Calculated properties

Compound & System & Functional & Remark & Isotropic ¹¹B hyperfine coupling a [MHz] & Axial ¹¹B hyperfine coupling b (A∥ = a + 2b) [MHz] \\
\hline
h-boron nitride & C_B-C_N associate, at the measured lattice, charge -1, spin 1/2, about C2v symmetry, nucleus: B with 2 N at 1.46 to 1.47 Å and 1 C at 1.48 Å, 2.51 Å from the atom with the most spin, mean of 2 alike & HSE & in a test radical the isotropic part was over 25% off the all-electron value & 5.71 & 4.43 \\